Computed values

Q: What does DFT (r2SCAN) give for KLaNbMoO6 in P63/mmc?
A: The density is 5.89 g/cm³, the energy above competing phases is 77 meV/atom and the cohesive energy is 6.17 eV/atom.

Task: estimate the r2SCAN+U+rVV10 result for MoCl3 in Fddd.
Answer: density 3.45 g/cm³ and energy above competing phases -314 meV/atom
Experimentally, MoCl3 (phase not stated) has a density of 3.74 g/cm³.

Q: What does r2SCAN+rVV10 give for Rb6AlSb3 in P21/m?
A: The density is 3.79 g/cm³, the energy above competing phases is -37 meV/atom and the cohesive energy is 2.28 eV/atom.

Q: What does DFT (r2SCAN) give for ScFeMnO4 in Imma?
A: The density is 4.59 g/cm³, the energy above competing phases is 20 meV/atom and the cohesive energy is 5.86 eV/atom.

Task: estimate the r2SCAN+U result for TiFeSr2O6 in Fm-3m.
Answer: density 5.31 g/cm³, energy above competing phases 35 meV/atom and states at Fermi level 0.13 per eV per atom

Q: What does r2SCAN+rVV10 give for Cs2CoCrO4 in I-4?
A: The density is 5.23 g/cm³ and the cohesive energy is 4.54 eV/atom.

Task: estimate the DFT (PBE) result for WTa2LiB6 in Amm2.
Answer: density 10.66 g/cm³, cohesive energy 6.90 eV/atom and states at Fermi level 0.21 per eV per atom

Task: estimate the DFT (r2SCAN) result for cubic perovskite CoCaH3.
Answer: density 3.87 g/cm³, energy above competing phases 2 meV/atom and cohesive energy 3.28 eV/atom

Q: What does r2SCAN+rVV10 give for SnMn2Ba2As4 in P-4m2?
A: The density is 5.75 g/cm³ and the cohesive energy is 3.88 eV/atom.

Task: estimate the r2SCAN+rVV10 result for hexagonal tripotassium bismuthide in P63/mmc.
Answer: density 3.07 g/cm³, energy above competing phases -112 meV/atom and cohesive energy 1.84 eV/atom
As measured, it has a density of 2.98 g/cm³ (hexagonal, calculated (X-ray) density).

Q: What does DFT (r2SCAN) give for Ga4Nb in Cm?
A: The density is 7.24 g/cm³, the energy above competing phases is 106 meV/atom, the cohesive energy is 3.73 eV/atom and the states at Fermi level is 0.39 per eV per atom.

Task: estimate the r2SCAN+rVV10 result for Ir2Se2BrCl in Pmm2.
Answer: density 8.22 g/cm³ and cohesive energy 4.32 eV/atom

Q: What does DFT (r2SCAN) give for Zn2Si2BN5 in P21?
A: The density is 4.80 g/cm³, the energy above competing phases is 152 meV/atom and the cohesive energy is 5.14 eV/atom.

Q: What does DFT (r2SCAN) give for MnK3Se4 in I-43m?
A: The density is 3.27 g/cm³, the energy above competing phases is 134 meV/atom and the cohesive energy is 2.98 eV/atom.

Q: What does DFT (r2SCAN) give for TiCrS2 in P21/m?
A: The density is 4.38 g/cm³, the energy above competing phases is 38 meV/atom, the cohesive energy is 4.75 eV/atom and the states at Fermi level is 0.46 per eV per atom.

Q: What does DFT (r2SCAN) give for BaV6O11 in P63/mmc?
A: The density is 5.33 g/cm³, the energy above competing phases is -4 meV/atom, the cohesive energy is 6.17 eV/atom and the states at Fermi level is 0.36 per eV per atom.

Q: What does DFT (r2SCAN) give for SnAuBa in Pnma?
A: The density is 8.69 g/cm³, the energy above competing phases is 59 meV/atom, the cohesive energy is 3.65 eV/atom and the states at Fermi level is 0.73 per eV per atom.

Task: estimate the DFT (r2SCAN) result for MoTiPbO6 in P3.
Answer: density 5.94 g/cm³, energy above competing phases 58 meV/atom and cohesive energy 5.72 eV/atom

Q: What does DFT (r2SCAN) give for RbNa3SnO3 in P21?
A: The density is 3.18 g/cm³, the energy above competing phases is 43 meV/atom and the cohesive energy is 3.44 eV/atom.

Task: estimate the DFT (PBE) result for SrBeSi2N4 in P-62c.
Answer: density 3.53 g/cm³, energy above competing phases -50 meV/atom and cohesive energy 5.67 eV/atom

Q: What does DFT (r2SCAN) give for PtNa4Cs in I4/mcm?
A: The density is 2.89 g/cm³, the energy above competing phases is 78 meV/atom, the cohesive energy is 1.81 eV/atom and the states at Fermi level is 0.44 per eV per atom.

Q: What does DFT (PBE) give for PdCl2 in Immm?
A: The density is 3.77 g/cm³, the energy above competing phases is 478 meV/atom, the cohesive energy is 2.25 eV/atom and the states at Fermi level is 0.83 per eV per atom.
Measurements on PdCl2 (phase not stated) find a cohesive energy of 2.83 eV per atom (heats of formation). Measurements on PdCl2 (rhombic, Pnnm) find a density of 4 g/cm³.

Task: estimate the r2SCAN+U result for TcNiAc2O6 in P4/mbm.
Answer: density 9.11 g/cm³ and energy above competing phases -29 meV/atom

Q: What does r2SCAN+rVV10 give for Au4K3Te4 in P-6m2 (spin-unpolarized)?
A: The density is 6.43 g/cm³, the cohesive energy is 3.10 eV/atom and the states at Fermi level is 0.147 per eV per atom.